r²SCAN+rVV10 predicts that the TiN/o-ZrO2/TiN stack in short circuit ((001)-oriented Pca2_1 film, Ti-terminated (111) electrodes) (8 cation planes thick, rock-salt TiN strained to fit the film, abrupt single-domain model, polarization counted from cubic fluorite, with 1/2 H added for each outermost cation at its top interface, polarized toward the top interface, at the interface that the polarization points toward) (remark: not checked against measurements; the film reconstructed here) has a maximum height of the film's O atoms above its outermost cation plane of 1.53 Å.